Simulation summary

A defect pair of a N atom occupying an O lattice site and the Zn self-interstitial (N_O–Znᵢ) in OZn (charge +2, spin 1/2, about C1 symmetry, nucleus: Zn with 3 O at 1.85 to 2.20 Å, 1 N at 1.97 Å and 2 Zn at 2.48 to 2.67 Å, 1.97 Å from the atom with the most spin) was studied in hybrid DFT (HSE06) (remark: the sign means little, as η is near 1), where its eQV_zz/h (⁶⁷Zn) equals 38.2 MHz and its η_Q equals 0.96.